LC-ωPBE-D3(BJ)/SMD//B3LYP-D4 run on the aqueous cleavage of the Hf-N bond of Hf(OH)3-NHHf(OH)3 (a cluster model of the oxidised surface of a nitride of Hf) by HF, 3 further explicit waters, etchant at 1 mol/L, a path on which the metal first binds the new group (remark: this method missed its lab check; includes the metal's uptake of water; the metal may hold too few waters; forms with a further bridge, which can be much lower, were left out) finished: free energy at 25 °C of the intermediate with the bond unbroken and a new non-aqua ligand on the metal centre, relative to the isolated reactants = -221.7 kJ/mol
ωB97M-V/SMD//B3LYP-D4 run on aqueous etch step in which acetic acid breaks the Si-O bond of the SiO2 model cluster Si(OH)F2-OSiH3, associative attack at 1 molar etchant, with 3 more water molecules included explicitly (remark: this method missed its lab check) finished: ΔG(INT) vs. separated reactants (adduct, 25 °C) = 35.0 kJ/mol, Gibbs free energy of the product complex relative to the separated reactants at 25 °C = 42.2 kJ/mol
PBE0-D3(BJ)/SMD//B3LYP-D4 run on neutral aqueous hydrolysis of Al(OH)2(H2O)–SbH2 (a cluster mimicking AlSb) at the Al–Sb bond, pure-water hydrolysis, 3 explicit water molecules added (remark: this method missed its lab check; includes the metal's uptake of water; the metal may hold too few waters) finished: G(INT) − G(separated reactants), bond broken, no new non-aqua group on the metal, 25 °C = 5.0 kJ/mol, relative Gibbs energy of TS2 (hydrogen transfer, 25 °C, separated reactants as zero) = 1.1 kJ/mol